First-principles data

Within rev-vdW-DF2 with HSE06 band edges, P_Sb in Al₈SbAs₇ (space group F-43m) (ordered compound, μi set to the pure elements) (remark: not checked against measurements) is found to have a formation energy with the Fermi level at midgap of -1.42 eV and an equilibrium charge state for a mid-gap Fermi level of 0.00 e.

A Cl atom (in Cl3Si; bonded to Si, and to W of the surface; one of 2 alike) of the adsorbed product of the step SiCl4 → SiCl3* + Cl* on clean W(110) (0.88 nm⁻² coverage) was studied in RPBE ΔSCF on r2SCAN+rVV10 geometries (remark: its lab check passed, but had no case like this; the product may have lower forms), where its EB(Cl 2p3/2) (EF = 0, calibrated to one experimental line) equals 199.30 eV.